First-principles data

Ag<sub>2</sub>LaMn (P4/mmm) | GGA-PBEsol | heat of formation: 0.11 eV/atom
AsPTa<sub>2</sub> (Imm2), +2.25% uniaxial strain along [100] | GGA-PBE | total energy per atom referenced to zero strain: 5.921 meV per atom | applied uniaxial stress (σ > 0 for tension): 5.093 GPa
Ga<sub>3</sub>In<sub>2</sub>N<sub>6</sub>Y (P3m1) | PET-MAD-S 1.6+D3(BJ) (machine-learned potential) | atomic volume: 13.8 A^3/atom
KNbO<sub>6</sub>WZn (F-43m) | PET-OMat-S (machine-learned potential) | softest optical mode frequency at q = 0 (negative if unstable): -48.26 cm⁻¹
GeO<sub>4</sub>Si (I4<sub>1</sub>md), +1% biaxial strain in the (001) plane | GGA-PBEsol | atomic volume: 8.8 A^3/atom
HfO<sub>8</sub>Zr<sub>3</sub> (P-42m), -1% biaxial strain in the (110) plane | GGA-PBEsol | static k value: 50.6
HfZrMo4 (F-43m), -2% uniaxial strain along [001] | GGA-PBE | computed E<sub>g</sub>: 0.00 eV
Au<sub>5</sub>Pd<sub>3</sub>Sn<sub>8</sub> (P-3m1) | PET-OMat-S (machine-learned potential) | atomic volume: 22.6 A^3/atom